Simulation summary

With r2SCAN+SOC, we obtain for Nb₈Pd [I4/mmm] a density of states within about 0.4 eV of the Fermi energy of 0.880 states/eV per atom.